First-principles data

PBEsol+U+D3(BJ) predicts that Li5AgO4 [C2/m] has an effective mass of electrons of 0.96 m_e.
PBEsol gives Al2BaSe4 [Cccm] an effective mass of electrons of 0.49 m_e.
PBEsol gives Mg2SrF6 [P-31m] an effective mass of electrons of 0.53 m_e.
PBEsol+D3(BJ) gives Al2MgGeN4 [I-42m] an effective mass of electrons of 0.37 m_e.
sX-LDA gives Al3In2P4Sb [R3m] an effective mass of electrons of 0.13 m_e.
r2SCAN gives rhombohedral perovskite GaLaO3 an effective mass of electrons of 0.48 m_e.
SOGGA predicts that SnAgFrCl4F2 [C2] has an effective mass of electrons of 0.72 m_e.
r2SCAN+D3(BJ)-ATM predicts that AlInSc2N4 [P4/mmm] has an effective mass of electrons of 0.34 m_e.
r2SCAN+D3(BJ) gives Li2RbKTe2 [P4mm] an effective mass of electrons of 0.27 m_e.
rev-vdW-DF2 gives a sheet of stibnite Sb2S3 [Pnma] (2 layers) an effective mass of electrons of 0.27 m_e.
r2SCAN gives SrCs2Ge2Se4 [C2/m] an effective mass of electrons of 0.34 m_e.
r2SCAN+rVV10 gives CoPS [Pmn21] an effective mass of electrons of 0.75 m_e.
HSEsol predicts that CaSb2F12 [C2] has an effective mass of electrons of 0.81 m_e.
GLLB-SC predicts that HfS2Br2 [C2/m] (remark: doubtful) has an effective mass of electrons of 2.53 m_e.
r2SCAN+SOC gives TlCs2Cl5 [I4mm] an effective mass of electrons of 0.78 m_e.
PBEsol gives YLuO3 [R-3] an effective mass of electrons of 0.44 m_e.
r2SCAN-L gives ordered InTe0.75S0.25 [Fmm2] (remark: doubtful: the gap is so narrow that the bands may be inverted) an effective mass of electrons of 0.57 m_e.
LDA predicts that Ca2Pb4Se3S3 [Pmmm] has an effective mass of electrons of 0.26 m_e.
PBEsol predicts that TaGaO4 [Pbcn] has an effective mass of electrons of 0.77 m_e.
mBEEF gives PbZr2Sr3O9 [P-3m1] an effective mass of electrons of 0.61 m_e.
PBEsol gives ordered MgSe0.5Te0.5 [R-3m] an effective mass of electrons of 0.24 m_e.
HISS+SOC predicts that Cd2SePo [I-42d] has an effective mass of electrons of 0.04 m_e.
r2SCAN predicts that V3TaO10 [P1] (remark: doubtful) has an effective mass of electrons of 3.29 m_e.
HISS+SOC predicts that MgRb2HF3 [Immm] has an effective mass of electrons of 0.72 m_e.